First-principles data

| compound | symmetry | case | theory | substitution energy [eV] |
|---|---|---|---|---|
| CdAs2 | I4122, no. 98 | In_Cd, 1 in every 8 substituted | DFT-PBEsol | 0.2 |